Simulation summary

finite-field PBEsol run on β-Si3N4(0001) surface terminated with 6.0 NH2 and 6.0 NH per nm², those unreacted N-H bonds that were held in place (17 per cell) around the step N-HfCl3* + N2H4 → N-HfCl2(NHNH2)* + HCl (earlier: HfCl4 binds at N-H and loses Cl as HCl), 1.5 nm² cell (remark: not checked against measurements; each bond is taken as a local mode) finished: summed infrared intensity of their stretches (before the step, field normal to the surface) = 125 km/mol
LAK on r2SCAN geometries run on amorphous In-Zn-O with In:Zn = 1:5, Zn atom (bonded to 4 O; 2.53 Å from the defect) at an O vacancy (charge +2; the missing O was bonded to 1 In and 3 Zn; nearest metals Zn at 1.7 Å, Zn at 1.9 Å, Zn at 2.5 Å, In at 2.7 Å and Zn at 3.3 Å) (remark: such values missed their lab check; a learned potential made the glass; includes a lasting rearrangement of the glass) finished: quadrupole coupling C_Q of ⁶⁷Zn = 13.7 MHz
PBE0-D3(BJ)//ωB97X-D3(BJ) run on gas-phase ion-pair formation e⁻ + SnCl3(hfac) → SnCl3⁺ + hfac⁻ + e⁻, hfac: hexafluoroacetylacetonato (remark: not checked against measurements) finished: thermochemical threshold energy at 0 K = 7.63 eV
optB88-vdW//rev-vdW-DF2 run on CH3* on dmbd-precovered Ru(0001) (1.3 dmbd/nm²), 1.59 nm² cell, dmbd: 2,3-dimethylbutadiene (remark: the same calculation in rev-vdW-DF2 missed its lab check on clean surfaces) finished: adsorption energy (negative if bound) = -2.20 eV
hybrid DFT (HSE06) run on α-quartz silicon(IV) oxide [P3221], C(Si)-S(O), in its lowest form at each charge (remark: the supercell may bias an open shell's anisotropy; not checked against measurements) finished: change in formation energy at a hydrostatic volume change of -1.5% (charge +1, Fermi level at the valence band top) = -13 meV, change in formation energy at a hydrostatic volume change of +1.5% (charge +1, Fermi level at the valence band top) = 24 meV, change in formation energy at -2% biaxial strain in the (001) plane (charge +1, Fermi level at the valence band top) = -23 meV, change in formation energy at -1% strain under uniaxial stress along [100] in the most favourable orientation (charge +1, Fermi level at the valence band top) = -59 meV, change in formation energy at +1% strain under uniaxial stress along [100] in the most favourable orientation (charge +1, Fermi level at the valence band top) = -31 meV
HSE06 on r2SCAN+rVV10 geometries run on polar orthorhombic (Pca21) Hf0.5Zr0.5O2 with Y on 3.12% of the cation sites and F on 1.56% of the anion sites, stress-free, one quasi-random Zr16Hf15YO63F cell (remark: not checked against measurements) finished: computed band gap (counting any defect levels) = 5.70 eV
hybrid DFT (HSE06) run on alpha-gallium mononitride, Ta(Ga) center, charge +1, spin 1/2, about Cs symmetry, nucleus: Ga with 4 N at 1.94 to 1.98 Å, 3.31 Å from the atom with the most spin finished: quadrupole coupling eQVzz/h of ⁶⁹Ga = 8.32 MHz, field-gradient asymmetry η = 0.07, net spin on the atom (in its Voronoi cell) = 0.017 electrons, net s spin on the atom (in its PAW sphere) = 0.007 electrons, net p spin on the atom (in its PAW sphere) = 0.008 electrons, net d spin on the atom (in its PAW sphere) = 0.002 electrons
RPBE on r2SCAN geometries run on Pd_Ta in a-Ru37Ta37N26, mean over sites (remark: not checked against measurements; a learned potential made the glass; some hops differ from the host atom's; only 1 site gave a value; sites were chosen for an easy hop of the host's atom) finished: binding energy to a neighbouring Ta vacancy (positive if they attract) = -0.34 eV, activation energy of the vacancy hop relative to Ta's own (barrier difference less binding) = -0.39 eV
DD-r2SCAN run on wurtzite AlN [P63mc], Ag on Al's site, net spin 2 μB at charge 0 and 1 μB at charge -1 (remark: such barriers missed their lab check, and real ones can be far lower) finished: Marcus capture barrier (hole capture at charge -1) = 1.28 eV
ωB97M-V/SMD//B3LYP-D4 run on Ge–Si bond cleavage in Ge(OH)3-SiH3 (a cluster model of SiGe) by aqueous F⁻ in the presence of NH4⁺, 3 further explicit waters, etchant at 1 mol/L, its parts already together, associative path (remark: this method missed its lab check; ωB97M-V's barriers for Ge and SiGe are far above those from measured etch rates) finished: gas-phase electronic part of the Gibbs energy barrier at 25 °C = 54.2 kJ/mol, continuum solvation part of the Gibbs energy barrier at 25 °C = 44.1 kJ/mol, zero-point part of the Gibbs energy barrier at 25 °C = 0.0 kJ/mol, thermal enthalpy part of the Gibbs energy barrier at 25 °C = 1.6 kJ/mol, entropic (-TΔS) part of the Gibbs energy barrier at 25 °C = 48.9 kJ/mol
r2SCAN+rVV10 run on polar orthorhombic (Pca21) HfO2, clamped to the polar phase's (101) plane at +3% biaxial strain, in its own lowest orientation finished: effective coordination number of Hf = 6.6, mean bond length of Hf = 2.144 Å, effective coordination number of O = 3.4, mean bond length of O = 2.145 Å
harmonic transition-state theory on rev-vdW-DF2 run on decomposition of surface-bound H2O to surface-bound OH and H on Mo(110) with 5.3 coadsorbed Cl atoms per nm², 1.12 nm² cell (remark: this method missed its lab check on clean surfaces' barriers) finished: log10 of the forward rate constant in s⁻¹ (200 °C) = 6.7, log10 of the forward rate constant in s⁻¹ (300 °C) = 7.8, log10 of the forward rate constant in s⁻¹ (400 °C) = 8.6, log10 of the backward rate constant in s⁻¹ (300 °C, per site at unit coverages) = -1.9
DD-PBE0 on HSE06 geometries run on HfZrO4 (hafnium zirconate) [Pc], Sc(Hf)-H(i), polar orthorhombic phase, Hf and Zr in alternate (001) planes, charge -1, spin 1/2, about C1 symmetry, nucleus: O with 2 Hf at 2.11 to 2.27 Å and 2 Zr at 2.14 to 2.23 Å, 2.23 Å from the atom with the most spin (remark: this charge is never the stable one; the sign means little, as η is near 1) finished: quadrupole coupling eQVzz/h of ¹⁷O = -1.14 MHz
B2GP-PLYP-D3(BJ)//ωB97X-D3(BJ) run on gas-phase dissociation CrCp(CO)2(NO) → Cr(CO)2(NO) + Cp (remark: not checked against measurements; the double hybrid and the other functionals disagree) finished: bond dissociation energy at 0 K = 6.69 eV
PBE0-D3(BJ) on r2SCAN+rVV10 geometries run on organosilicate glass (SiCOH) with CH3/Si = 1/3 (Si30C10O55H30 model), reaction Si-O + H2S → Si-SH + H-O of one molecule with one Si-O bond, at one 1.62 Å bond picked for a low transition state, with the attacked Si bonded to 4 O, and the leaving O to 2 Si at an angle of 122° to the bond (remark: barely checked against measurements; the glass is a bond-switching model; probably about 0.2 eV too low, to judge by coupled cluster on molecules) finished: transition-state energy (relative to the free gas and the empty glass) = 1.12 eV, activation barrier (from the molecule's lowest state beside the bond) = 1.60 eV
ωB97M-V/C-PCM//B3LYP-D4 run on wet chemical oxidation of the Ge-Si bond in SiGe (cluster model Ge(SiH3)2(OH)-SiH3) by aqueous H2O2, 3 further explicit waters, etchant at 1 mol/L, multistep oxidation (remark: this method missed its lab check; in ωB97M-V/SMD it lies below a neighboring minimum, so is no barrier from that side) finished: Gibbs energy of the first transition state relative to the separated reactants (Si-O forms and 2 H transfers, 25 °C) = 80.6 kJ/mol, Gibbs energy of the second transition state relative to the separated reactants (H transfer, 25 °C) = 77.1 kJ/mol
DFT (r2SCAN) run on amorphous In-Ga-Zn oxide (In:Ga:Zn = 2:3:1), O atom (bonded to 1 In, 1 Ga and 1 Zn; 3.12 Å from the defect) at an O vacancy (charge +2; the missing O was bonded to 1 In, 1 Ga and 1 Zn; nearest metals Zn at 2.3 Å, In at 2.4 Å, Ga at 2.6 Å, In at 3.0 Å and In at 3.2 Å) (remark: such values missed their lab check; a learned potential made the glass; includes a lasting rearrangement of the glass) finished: quadrupole coupling C_Q of ¹⁷O = 3.34 MHz, field-gradient asymmetry η = 0.14
DFT (r2SCAN) run on HfB2 (hafnium diboride) [P6/mmm], vacancy-mediated Ir diffusion, on Hf's site, paired with a vacancy of Hf finished: Bader charge of Ir (in the lowest state) = -0.13 e, magnetic moment of Ir (in the lowest state) = 0 μB, relaxation volume (in the lowest state) = -5.9 Å³, shortest Ir-B distance (in the lowest state) = 2.31 Å, shortest Ir-Hf distance (in the lowest state) = 2.96 Å
r2SCAN+rVV10 run on one Li atom on free-standing monolayer 1H-MoS2 with two S vacancies, one in each face and as close as they can be, at 6% biaxial tension, at the transition state for passing through finished: distance from the sheet's mid-plane = 0.00 Å, Bader charge of Li = 0.86 e, Hirshfeld moment of Li = 0.09 μB, net spin moment = 1 μB, shortest Li-Mo distance = 2.69 Å, deformation energy of the sheet = 0.65 eV
HSE06 on r2SCAN+rVV10 geometries run on calcium and germanium co-doped AlN, hexagonal BN-like polymorph with planarity enforced, 4.17% and 4.17% of cation sites respectively, stress-free, one quasi-random Al44Ca2Ge2N48 cell (remark: not checked against measurements) finished: highest filled level relative to the wurtzite phase's (aligned at the anions) = 0.76 eV, lowest empty level relative to the wurtzite phase's (aligned at the anions) = -0.09 eV
DD-RSH-CAM run on rock-salt PbSe [Fm-3m], Nb on Pb's site (remark: a further charge may be stable; this method missed its lab check) finished: lowest stable charge = 0.00 e
DFT (r2SCAN) run on additional beryllium atom in the amorphous MoN matrix, relaxed from the largest voids, mean over sites (remark: a learned potential made the glass) finished: magnetic moment of Be (at the easiest hop's saddle) = 0 μB, distance from Be to its nearest atom (at the easiest hop's saddle) = 1.57 Å
DFT (r2SCAN) run on amorphous Ga-Zn oxide (Ga:Zn = 1:1), Zn atom (with a share of the trapped electrons; neighbours O at 1.96, 2.01 and 2.21 Å; nearest metal Ga at 2.38 Å; 1.82 Å from the defect) at an O vacancy with one H 4.0 Å away (charge -1; as H on metal; the missing O was bonded to 2 Ga and 2 Zn; the metals nearest to the vacant site are Ga at 1.3 Å, Zn at 1.8 Å, Zn at 2.1 Å, Zn at 3.2 Å and Zn at 3.4 Å) (remark: a learned potential made the glass; metals trap two of the electrons) finished: gain of s electrons in the atom's sphere (relative to the same atom without the defect) = 0.09
LAK with a full core hole on r2SCAN geometries run on amorphous In-Ga-O with In:Ga = 1:1, O atom (neighbours Ga at 1.96 Å (which has 5 O), In at 2.11 Å (6 O), In at 2.19 Å (6 O), In at 2.27 Å (5 O); 2.09 Å from the defect) at an O vacancy (charge 0; the missing O was bonded to 2 In and 2 Ga; nearest metals Ga at 1.3 Å, In at 1.9 Å, In at 2.2 Å, Ga at 2.6 Å and Ga at 3.6 Å) (remark: such values missed their lab check; a learned potential made the glass) finished: shift of the onset of the O K-edge absorption (relative to the same atom without the defect) = -0.34 eV, shift of the centroid of the O K-edge absorption (relative to the same atom without the defect) = -0.08 eV